DFT results

DFT-r2SCAN run on Tm₆Ni₂Sn [Immm, #71] finished: crystallographic density D_x = 9.63 g cm⁻³, electronic DOS g(E_F) = 0.73 per eV per atom
DFT-r2SCAN run on akimotoite (MgSiO₃) [R3̄, #148] finished: a-axis lattice thermal conductivity at 300 K (r2SCAN, phonon BTE) = 28.09 W/(m·K), b-axis lattice thermal conductivity at 300 K from the Boltzmann transport equation with r2SCAN = 28.09 W/(m·K), r2SCAN BTE lattice thermal conductivity along c at 300 K = 20.13 W/(m·K), κ-weighted median phonon MFP (r2SCAN, BTE, 300 K) = 51.2 nm, isotopically pure average lattice thermal conductivity at 300 K (r2SCAN, BTE) = 25.96 W/(m·K), τ_4ph⁻¹/τ_tot⁻¹ for heat-carrying modes (r2SCAN-BTE, T = 300 K) = 2.7 % [observed: MgSiO3 (enstatite, Pbca): thermal conductivity = 4.34 W/(m K) (293 K), thermal conductivity = 4.47 W/(m K) (293 K)]
r2SCAN+rVV10 run on Zn3TeSe2 [Cc] finished: maximum M_2 (longitudinal acoustic mode) = 7.13 10⁻¹⁵ s³/kg, maximum Brillouin figure of merit n⁷p²/(ρv) = 24.3 10⁻⁹ m² s/kg, pressure coefficient of the mean refractive index = -3.04 10⁻³ per GPa, highest photoelastic stress coefficient = 25 per TPa
DFT-r2SCAN run on Ti₅NbMn₄ [P4/mmm, #123] finished: formation enthalpy = -0.08 eV per atom
DFT-HSE06 run on Cs₂Sn₂O₃ [Pnma, #62] finished: computed E_g (direct) = 3.45 eV
Meep, on r2SCAN with the gap of HSE06 run on KPrSiSe₄ [P2₁, #4] finished: extinction ratio of the wire-grid polariser at a wavelength of 193 nm = 33.0 dB, wire-grid polarizer transmittance at 193 nm = 25 %
r2SCAN+rVV10 run on Mo₃Se₃I [R3̄, #148] finished: κ-weighted median phonon MFP (r2SCAN, BTE, 300 K) = 65.5 nm, τ_4ph⁻¹/τ_tot⁻¹ for heat-carrying modes (r2SCAN-BTE, T = 300 K) = 2.2 %
phonons at Γ and the response to a field (r2SCAN) run on Na₂AgP [Cmcm, #63] finished: ε_s (AMSET input) = 17.0, polar phonon effective energy ħω_eff = 25 meV
DFT-r2SCAN run on Ti5Ge3 [P63/mcm] finished: crystallographic density D_x = 5.92 g cm⁻³, formation energy with respect to competing phases = -44 meV atom⁻¹, atomization energy per atom = 5.13 eV per atom, electronic DOS g(E_F) = 0.55 per eV per atom
r2SCAN+rVV10 run on Bi₃VO₇ [P1̄, #2] finished: bulk modulus = 45 GPa
r2SCAN+rVV10 run on CdAs2 [I4122], (211) surface finished: surface energy = 0.66 J/m²
the bands' velocities (r2SCAN, with PBEsol's spin-orbit correction) run on Hf₄AlP [I422, #97] finished: r2SCAN plasma energy including any spin-orbit correction = 2.81 eV
DFT-HSE06 run on Zn₂GaO₂N [Cmc2₁, #36] finished: computed E_gap = 2.39 eV
DFT-r2SCAN run on fcc Sr, (331) facet finished: work function φ = 2.59 eV [observed: Sr (Fm-3m): work function = 2.74 eV (mean of literature values, surface cleanliness less certain)]
r2SCAN+rVV10 run on Sr₄Se₃S [Pm3̄m, #221] finished: magnetic moment per atom = 0.00 μ_B/atom
r2SCAN+rVV10 run on Sc3SbTe2 [Immm] finished: principal plasma energy ratio ħω_p,mid/ħω_p,max = 0.93, integrated solar absorptance A_sol of an optically flat surface = 59 %, T_vis (daylight, 10 nm thick film) = 51 %, Q_LSP (−ε′/ε″) at 633 nm = 0.00, reflectance (633 nm) = 28 %, 633 nm reflectivity contrast between light polarizations = 2 points